{"formula": "NbV2", "sg": "Fd-3m", "xc": "optB88-vdW", "lowest Γ-point phonon frequency excluding acoustic modes (imaginary reported as negative) [cm^-1]": 168.1}
{"formula": "In5P2As3", "sg": "I-4m2", "xc": "PET-OMAD-S (machine-learned potential)", "atomic volume [Å³ per atom]": 27.1}
{"formula": "InSbO4 (indium antimonate)", "sg": "Cmcm", "xc": "GGA-PBEsol", "remark": "doubtful: two programs disagree under PBEsol", "calculated band gap [eV]": 0.81}
{"formula": "Hg2MgSTe2", "sg": "P3m1", "xc": "GGA-PBEsol", "atomic volume [Å³ per atom]": 30.5}
{"formula": "AgGaY2", "sg": "Fm-3m", "xc": "r2SCAN meta-GGA", "remark": "doubtful: two programs disagree under PBEsol", "electron-phonon coupling constant λ": 0.350}
{"formula": "Al2OsTi", "sg": "F-43m", "xc": "CAM-B3LYP", "calculated minimum vertical band gap [eV]": 3.086}
{"formula": "Sr3Ba3Se2Te4", "sg": "C2", "xc": "GGA-PBEsol", "bulk modulus B_0 [GPa]": 36}
{"formula": "ZrHfS4", "sg": "P2/m", "case": "-1% axial strain in the [010] direction", "xc": "HSE06+D3", "lowest Γ-point phonon frequency excluding acoustic modes (imaginary reported as negative) [cm^-1]": 14.84}
{"formula": "LaAuSO2", "sg": "P21", "case": "-2.4% biaxial strain in the (001) plane", "xc": "HSE06 hybrid DFT", "calculated minimum vertical band gap [eV]": 2.600, "strain energy [meV/atom]": 7.202, "mean in-plane normal stress in the tension-positive convention [GPa]": -2.418}
{"formula": "V6GeAs", "sg": "Pm-3", "xc": "HLE17", "density of states within about 0.2 eV of the Fermi energy [states/eV per atom]": 1.307}
{"formula": "Y2OH4", "sg": "R-3m", "xc": "MACE-MPA-0 (machine-learned potential)", "lowest Γ-point phonon frequency excluding acoustic modes (imaginary reported as negative) [cm^-1]": 113.2}
{"formula": "GaPt2Ti", "sg": "P63/mmc", "xc": "r2SCAN meta-GGA", "bulk resistivity at room temperature [micro-ohm cm]": 30.2}
{"formula": "BaS3 (barium trisulfide)", "sg": "Aea2", "case": "+2.4% [010] uniaxial strain, lateral dimensions fixed", "xc": "r2SCAN meta-GGA", "strain energy [meV/atom]": 2.518, "applied uniaxial stress (σ > 0 for tension) [GPa]": 1.160}
{"formula": "Pb2Sr2Ge2Sb3As", "sg": "Cm", "xc": "r2SCAN meta-GGA", "calculated band gap [eV]": 0.35}
{"formula": "4H-Ge", "sg": "P63/mmc", "case": "+3.6% biaxial strain in the (11-20) plane, other dimensions held", "measured": "unstrained Ge (diamond type, Fd-3m): highest zone-centre phonon = 301 cm⁻¹ (Raman scattering)", "xc": "GGA-PBEsol", "remark": "without LO-TO splitting", "highest optical phonon frequency at Γ [cm^-1]": 263}
{"formula": "Ba2AlTaO6 (barium aluminum tantalate)", "sg": "Fm-3m", "xc": "SCAN+rVV10", "atomic volume [Å³ per atom]": 12.5}
{"formula": "Na2KRbSe2", "sg": "P4mm", "xc": "DD-r²SCANH", "calculated minimum vertical band gap [eV]": 4.147}
{"formula": "Zr2TaC3", "sg": "P4/nmm", "xc": "r2SCAN meta-GGA", "atomic volume [Å³ per atom]": 12.4}
{"formula": "Sn2Mg3Se5", "sg": "R-3m", "xc": "r²SCANh", "calculated minimum vertical band gap [eV]": 1.460}
{"formula": "ZnSr3Ge3Si2", "sg": "P-62m", "xc": "MACE-MPA-0 (machine-learned potential)", "bulk modulus B_0 [GPa]": 43}
{"formula": "Ga3P3Te4Se2", "sg": "P-1", "xc": "PET-OMAD-S (machine-learned potential)", "atomic volume [Å³ per atom]": 22.3}
{"formula": "Ti3ZnCo2", "sg": "P4/mmm", "xc": "PET-OMat-S (machine-learned potential)", "ΔE_f [eV atom⁻¹]": -0.32}
{"formula": "SnSc2MgN4", "sg": "I-42m", "xc": "HSE06 hybrid DFT", "remark": "without LO-TO splitting", "highest optical phonon frequency at Γ [cm^-1]": 657}
{"formula": "Cd2Hg2Se3Te", "sg": "Pm", "case": "-0.75% biaxial strain parallel to (100)", "xc": "LAK", "remark": "doubtful: the gap is so narrow that the bands may be crossed or inverted", "calculated minimum vertical band gap [eV]": 0.028}
{"formula": "Ag5CaSi", "sg": "P4/mmm", "case": "at the lattice parameters of CaPd5Si", "xc": "r2SCAN meta-GGA", "average nearest-neighbor distance [Å]": 2.573, "average first-shell bond length around the Ag site [Å]": 2.718}
{"formula": "Al3CuNi2", "sg": "Cmmm", "case": "at p = 20 GPa", "xc": "HSE06 hybrid DFT", "calculated band gap [eV]": 0.00}
{"formula": "MgScHf2N", "sg": "P4/mmm", "xc": "GGA-PBEsol", "atomic volume [Å³ per atom]": 17.4}
{"formula": "TaRu4CN4", "sg": "P3m1", "xc": "r2SCAN meta-GGA", "ρ [g/cm^3]": 10.33, "average nearest-neighbor distance [Å]": 2.063, "a-axis length [Å]": 2.923, "c-axis lattice parameter [Å]": 14.19, "average of the 6 shortest interatomic distances from the Ru site [Å]": 2.242}
{"formula": "Sn2NiRuTa2", "sg": "I-42d", "xc": "MACE-MPA-0 (machine-learned potential)", "lowest Γ-point phonon frequency excluding acoustic modes (imaginary reported as negative) [cm^-1]": 77.63}
{"formula": "Ga5P3AsSb", "sg": "R3m", "xc": "r²SCAN+rVV10", "atomic volume [Å³ per atom]": 22.1}
{"formula": "Ag2SrSeTe", "sg": "P3m1", "xc": "GGA-PBEsol", "remark": "without LO-TO splitting", "highest optical phonon frequency at Γ [cm^-1]": 152}
{"formula": "Ba2Se2S", "sg": "P-1", "xc": "PET-OMat-S (machine-learned potential)", "remark": "doubtful: the cell and its end members may not have kept one structure", "energy of mixing ΔE_mix (reference states: Ba2Se3 and Ba2S3, both in space group P-1) [meV/atom]": 27.72}